Computed values

cubic aluminum antimonide (AlSb) in F-43m, glide on (111) with slip vector 1/6[11-2], glide-set plane, 2% in-plane biaxial tension by r²SCAN → magnitude of the slip vector 2.573 angstrom
GaP in P63mc, slip by [0001] on (10-10), between atomic planes 2.22 Å apart by r²SCAN → magnitude of the slip vector 6.338 angstrom
cubic lead selenide (PbSe) in Fm-3m, glide on (111) with slip vector 1/2[1-10] by r²SCAN → magnitude of the slip vector 4.369 angstrom
hexagonal gallium nitride (GaN) in P6<sub>3</sub>mc, glide on (10-10) with slip vector 1/3[-12-10], for the 1.84 Å interplanar gap, with 10×10²⁰ valence-band holes per cubic centimetre by r²SCAN → magnitude of the slip vector 3.184 angstrom
cubic Pt<sub>3</sub>Ti in Pm-3m, glide on (111) with slip vector 1/2[1-10], d = 2.26 Å between the atomic planes on either side of the cut by r²SCAN → magnitude of the slip vector 2.773 angstrom
TiO2 in P42/mnm, slip by [10-1] on (101), between atomic planes 0.76 Å apart by r²SCAN → magnitude of the slip vector 5.463 angstrom
hexagonal aluminum nitride (AlN) in P6<sub>3</sub>mc, glide on (0001) with slip vector 1/3[1-100], glide-set plane, compressed 3% along the slip-plane normal, with the work term of that constant normal stress included in the energy by r²SCAN → magnitude of the slip vector 1.794 angstrom
cubic indium antimonide (InSb) in F-43m, glide on (111) with slip vector 1/2[1-10], shuffle set, ε<sub>xx</sub> = ε<sub>yy</sub> = −2% with x and y in the slip plane by r²SCAN → magnitude of the slip vector 4.543 angstrom
cubic Cu<sub>3</sub>Au in Pm-3m, glide on (111) with slip vector 1/2[1-10], cut at d = 2.22 Å, normal strain ε<sub>⊥</sub> = +3% (tension positive), with the work term of the constant normal stress included by r²SCAN → magnitude of the slip vector 2.640 angstrom
cubic boron nitride (BN) in F-43m, glide on (111) with slip vector 1/2[1-10], shuffle plane, 3% tension along the slip-plane normal, work done against that constant stress included by r²SCAN → magnitude of the slip vector 2.552 angstrom
cubic indium phosphide (InP) in F-43m, glide on (111) with slip vector 1/2[1-10], cut between bilayers, i.e. shuffle set by r²SCAN → magnitude of the slip vector 4.177 angstrom
cubic silicon carbide (SiC) in F-43m, glide on (111) with slip vector 1/6[11-2], glide set, n = 10×10²⁰ cm⁻³ by r²SCAN → magnitude of the slip vector 1.778 angstrom
Re in P63/mmc, slip by 1/3[-12-10] on (10-11) by r²SCAN → magnitude of the slip vector 2.759 angstrom
cubic boron arsenide (BAs) in F-43m, glide on (111) with slip vector 1/2[1-10], shuffle set, free-electron concentration of 10×10²⁰ cm⁻³ by r²SCAN → magnitude of the slip vector 3.383 angstrom
hexagonal zirconium (Zr) in P6<sub>3</sub>/mmc, glide on (0001) with slip vector 1/3[2-1-10] by r²SCAN → magnitude of the slip vector 3.245 angstrom
cubic ruthenium aluminide (RuAl) in Pm-3m, slip on (110) with slip vector [001] by r²SCAN → magnitude of the slip vector 2.983 angstrom